Computed values

We ran r2SCAN+rVV10 on hydroxylated monoclinic ZrO2(-111), with 4.5 bridging OH per nm², after adsorbing 3.0 HCl per nm² (1.33 nm² cell) (remark: a rebuilt layer, which a real surface needn't reach; from a provisional projection) and found that its initial mean ICOHP of intact Zr–O backbonds, surface Zr later bonded to 1 added Cl is -4.06 eV and its back-bond strength as mean ICOHP after modification, intact Zr–O bonds of surface Zr bonded to 1 added Cl is -4.08 eV.